Compound, Symmetry, System, Method, Remark, Result
alpha-Al2O3, R-3c, "C replacing O paired with Si replacing Al (C_O–Si_Al), charge 0, spin 1/2, about C1 symmetry, nucleus: O with 3 Al at 1.88 to 1.98 Å and 1 Si at 1.92 Å, 2.66 Å from the atom with the most spin", PBEsol on HSE06 geometries, -, "isotropic ¹⁷O HFCC -9.42 MHz; axial component of the ¹⁷O hyperfine tensor, (A∥ − A_iso)/2 -4.50 MHz; electric quadrupole interaction constant eQV_zz/h of O-17 2.83 MHz; N↑ − N↓ in the atom's Voronoi cell 0.028 electrons"
monoclinic ZrO2, P21/c, "Ru on Zr's site, charge +1, spin 3/2, about C1 symmetry, nucleus: O with 1 Ru at 2.04 Å and 3 Zr at 2.19 to 2.34 Å, 2.04 Å from the atom with the most spin", r²SCAN on HSE06 geometries, in a test radical the isotropic part was over 25% off the all-electron value, "isotropic ¹⁷O HFCC -6.12 MHz; axial component of the ¹⁷O hyperfine tensor, (A∥ − A_iso)/2 2.88 MHz"
monoclinic HfO2, -, "Sn replacing Hf paired with a Cu interstitial (Sn_Hf–Cu_i), charge 0, spin 1/2, about C1 symmetry, nucleus: O with 3 Hf at 2.12 to 2.26 Å and 1 Sn at 2.21 Å, 2.21 Å from the atom with the most spin", HSE06 hybrid DFT, this charge is never the stable one, "isotropic ¹⁷O HFCC -59.0 MHz; axial component of the ¹⁷O hyperfine tensor, (A∥ − A_iso)/2 -7.11 MHz; electric quadrupole interaction constant eQV_zz/h of O-17 -1.93 MHz; quadrupole asymmetry parameter 0.19; N↑ − N↓ in the atom's Voronoi cell 0.055 electrons; N_s↑ − N_s↓ in the atom's PAW sphere 0.006 electrons"
alpha-quartz SiO2, P3221, "Zr on Si's site next to interstitial Na, charge 0, spin 1/2, about C1 symmetry, nucleus: O with 1 Si at 1.59 Å, 1 Zr at 2.06 Å and 1 Na at 2.25 Å, 2.06 Å from the atom with the most spin", HSE06 hybrid DFT, this charge is never the stable one, "isotropic ¹⁷O HFCC -2.44 MHz; axial component of the ¹⁷O hyperfine tensor, (A∥ − A_iso)/2 -3.56 MHz; electric quadrupole interaction constant eQV_zz/h of O-17 -2.88 MHz; quadrupole asymmetry parameter 0.44; N↑ − N↓ in the atom's Voronoi cell 0.054 electrons; site-projected net spin of p character (PAW sphere) 0.010 electrons"
ordered Hf0.5Zr0.5O2, Pc, "F replacing O paired with W replacing Hf (F_O–W_Hf), polar orthorhombic phase, Hf and Zr in alternate (001) planes, charge 0, spin 3/2, on the O site with 2 Hf and 1 Zr at a mean 2.11 Å, about C1 symmetry, nucleus: O with 2 Zr at 2.12 to 2.25 Å, 1 W at 2.16 Å and 1 Hf at 2.23 Å, 2.16 Å from the atom with the most spin", r²SCAN on HSE06 geometries, in a test radical the isotropic part was over 25% off the all-electron value, "isotropic ¹⁷O HFCC -5.39 MHz; axial component of the ¹⁷O hyperfine tensor, (A∥ − A_iso)/2 1.54 MHz"
HfSiO4, I41/amd, "Ti on Hf's site next to a vacancy of O, charge -1, spin 1/2, about Cs symmetry, nucleus: O with 1 Si at 1.62 Å, 1 Hf at 2.09 Å and 1 Ti at 2.24 Å, 2.24 Å from the atom with the most spin, mean of 2 alike", HSE06 hybrid DFT, -, "isotropic ¹⁷O HFCC 1.66 MHz; axial component of the ¹⁷O hyperfine tensor, (A∥ − A_iso)/2 -0.71 MHz; electric quadrupole interaction constant eQV_zz/h of O-17 -2.78 MHz; quadrupole asymmetry parameter 0.84; N↑ − N↓ in the atom's Voronoi cell 0.001 electrons; site-projected net spin of p character (PAW sphere) -0.003 electrons"
MgO, -, "Nb replacing Mg (Nb_Mg), charge +2, spin 1/2, about D4h symmetry, nucleus: O with 6 Mg at 2.05 to 2.12 Å, 4.7 Å from the atom with the most spin, mean of 8 alike", HSE06 hybrid DFT, -, "isotropic ¹⁷O HFCC -0.69 MHz; axial component of the ¹⁷O hyperfine tensor, (A∥ − A_iso)/2 -0.24 MHz; electric quadrupole interaction constant eQV_zz/h of O-17 -0.08 MHz; N↑ − N↓ in the atom's Voronoi cell 0.001 electrons; site-projected net spin of p character (PAW sphere) 0.001 electrons"
monoclinic Ga2O3, -, "Li replacing Ga paired with Ti replacing Ga (Li_Ga–Ti_Ga), charge +1, spin 1, on the Ga site with 4 O at a mean 1.84 Å and the Ga site with 6 O at a mean 2.00 Å, about C1 symmetry, nucleus: O with 2 Ga at 1.89 to 2.01 Å and 1 Li at 1.95 Å, 3.06 Å from the atom with the most spin", HSE06 hybrid DFT, -, "isotropic ¹⁷O HFCC -31.3 MHz; axial component of the ¹⁷O hyperfine tensor, (A∥ − A_iso)/2 -61.3 MHz; electric quadrupole interaction constant eQV_zz/h of O-17 -11.9 MHz; quadrupole asymmetry parameter 0.53; N↑ − N↓ in the atom's Voronoi cell 0.800 electrons; N_s↑ − N_s↓ in the atom's PAW sphere 0.013 electrons"
rutile GeO2, -, "Mo replacing Ge (Mo_Ge), charge 0, spin 1, about D2h symmetry, nucleus: O with 2 Ge at 1.86 to 1.88 Å and 1 Mo at 1.99 Å, 1.99 Å from the atom with the most spin, mean of 4 alike", DD-PBE0 on HSE06 geometries, -, "isotropic ¹⁷O HFCC 1.62 MHz; axial component of the ¹⁷O hyperfine tensor, (A∥ − A_iso)/2 -2.31 MHz; electric quadrupole interaction constant eQV_zz/h of O-17 5.81 MHz; N↑ − N↓ in the atom's Voronoi cell 0.066 electrons"